Calculated properties

| Compound | Functional | Remark | Result |
|---|---|---|---|
| Ir2Si(010) on top of CdZnTe2(100) [zincblende (110)] | r2SCAN+rVV10 | this method failed a lab check: work of separation | interfacial work of separation 1.73 J m⁻² |
| BaMg2Sb2(0001) on top of Cu2CdGeSe4(001) | r2SCAN+rVV10 | - | interfacial work of separation 0.70 J m⁻²; d_min (film–substrate) 2.54 Å; interface dipole barrier -0.50 eV |